Calculated properties

Hf2ZrSeS5 (Cm) by PBEsol → longitudinal wave velocity of the polycrystalline aggregate 4.006 km s⁻¹, polycrystalline shear wave velocity 2.393 km s⁻¹, ΘD (elastic) 279.7 K
tetragonal Ti3NbV2Bi2 (I4mm, no. 107) by PBEsol → longitudinal wave velocity of the polycrystalline aggregate 4.670 km s⁻¹, polycrystalline shear wave velocity 2.293 km s⁻¹, ΘD (elastic) 295.4 K
cubic AgAl7 (Fm-3m, no. 225) by EAM (force field) → longitudinal wave velocity of the polycrystalline aggregate 5.782 km s⁻¹, polycrystalline shear wave velocity 2.684 km s⁻¹, ΘD (elastic) 352.4 K
PdPt3Te4 (C2/m) by r²SCAN → longitudinal wave velocity of the polycrystalline aggregate 3.498 km s⁻¹, polycrystalline shear wave velocity 1.093 km s⁻¹, ΘD (elastic) 132.5 K
cubic Cu4ZnSn (F-43m, no. 216) by PET-MAD-S 1.6 (machine-learned potential) → longitudinal wave velocity of the polycrystalline aggregate 4.417 km s⁻¹, polycrystalline shear wave velocity 2.187 km s⁻¹, ΘD (elastic) 305.4 K
BaSr3Mg4 (Im-3m) by HSE06 → longitudinal wave velocity of the polycrystalline aggregate 3.713 km s⁻¹, polycrystalline shear wave velocity 2.258 km s⁻¹, ΘD (elastic) 219.8 K
MgIn2Sc3Cu6 (Immm) by PBEsol → longitudinal wave velocity of the polycrystalline aggregate 4.947 km s⁻¹, polycrystalline shear wave velocity 2.639 km s⁻¹, ΘD (elastic) 350.4 K
cubic ZrAuCuAl (F-43m, no. 216) by EAM (force field) → longitudinal wave velocity of the polycrystalline aggregate 3.703 km s⁻¹, polycrystalline shear wave velocity 1.158 km s⁻¹, ΘD (elastic) 150.6 K